DFT-r2SCAN run on Au6Ba2SbSn [C2/m, #12] finished: Bader volume averaged over Ba sites = 27.9 Å³, Bader volume averaged over Au sites = 26.8 Å³, Bader volume averaged over Sn sites = 23.7 Å³, Bader volume averaged over Sb sites = 27.4 Å³
DFT-r2SCAN run on Al3InLa2Pt4 [P-4m2, #115] finished: Bader volume averaged over La sites = 21.4 Å³, Bader volume averaged over Pt sites = 29.5 Å³, Bader volume averaged over In sites = 18.5 Å³, Bader volume averaged over Al sites = 7.8 Å³
DFT-r2SCAN run on CeNiSn [P6_3/mmc, #194] finished: Bader volume averaged over Ce sites = 21.4 Å³, Bader volume averaged over Ni sites = 19.0 Å³, Bader volume averaged over Sn sites = 27.2 Å³
r2SCAN+U run on LaNiO6RaRu [I-4, #82] finished: Bader volume averaged over Ra sites = 22.0 Å³, Bader volume averaged over La sites = 18.4 Å³, Bader volume averaged over Ni sites = 8.7 Å³, Bader volume averaged over Ru sites = 9.7 Å³, Bader volume averaged over O sites = 11.7 Å³
DFT-r2SCAN run on Ga2LaY [Amm2, #38] finished: Bader volume averaged over La sites = 25.8 Å³, Bader volume averaged over Y sites = 19.3 Å³, Bader volume averaged over Ga sites = 29.8 Å³
r2SCAN+rVV10 run on LaMg2Sb2 [I4/mmm, #139] finished: Bader volume averaged over La sites = 26.6 Å³, Bader volume averaged over Mg sites = 7.2 Å³, Bader volume averaged over Sb sites = 46.4 Å³
DFT-r2SCAN run on Mg3NbRh4 [I4/mmm] finished: Bader volume averaged over Mg sites = 5.1 Å³, Bader volume averaged over Nb sites = 13.1 Å³, Bader volume averaged over Rh sites = 22.8 Å³
DFT-r2SCAN run on Nb5Sn2Ti [P-4m2, #115] finished: Bader volume averaged over Ti sites = 11.9 Å³, Bader volume averaged over Nb sites = 18.0 Å³, Bader volume averaged over Sn sites = 23.2 Å³
DFT-r2SCAN run on Ca20Ge9O44Si3 [P1, #1] finished: Bader volume averaged over Ca sites = 12.0 Å³, Bader volume averaged over Ge sites = 8.1 Å³, Bader volume averaged over Si sites = 2.9 Å³, Bader volume averaged over O sites = 15.9 Å³
DFT-r2SCAN run on Sr2Ru12P7 [P-6] finished: Bader volume averaged over Sr sites = 15.3 Å³, Bader volume averaged over Ru sites = 15.0 Å³, Bader volume averaged over P sites = 13.6 Å³
DFT-r2SCAN run on Au12Ca [I4/mmm, #139] finished: Bader volume averaged over Ca sites = 14.4 Å³, Bader volume averaged over Au sites = 19.6 Å³
DFT-r2SCAN run on CCo2Ga2La2 [C2/m, #12] finished: Bader volume averaged over La sites = 22.4 Å³, Bader volume averaged over Co sites = 15.4 Å³, Bader volume averaged over Ga sites = 21.1 Å³, Bader volume averaged over C sites = 13.3 Å³
DFT-r2SCAN run on Ca2GaZn7 [P-4m2, #115] finished: Bader volume averaged over Ca sites = 14.5 Å³, Bader volume averaged over Zn sites = 19.5 Å³, Bader volume averaged over Ga sites = 20.5 Å³
DFT-r2SCAN run on BCu3O5 [P2_1/c, #14] finished: Bader volume averaged over Cu sites = 9.4 Å³, Bader volume averaged over B sites = 1.6 Å³, Bader volume averaged over O sites = 12.1 Å³
DFT-r2SCAN run on PdRh2Zr3 [P4/mmm, #123] finished: Bader volume averaged over Zr sites = 13.9 Å³, Bader volume averaged over Rh sites = 21.9 Å³, Bader volume averaged over Pd sites = 22.3 Å³
r2SCAN+U run on Cs4CaNp3O12 [Im-3m] finished: Bader volume averaged over Cs sites = 28.2 Å³, Bader volume averaged over Ca sites = 12.9 Å³, Bader volume averaged over Np sites = 14.1 Å³, Bader volume averaged over O sites = 14.2 Å³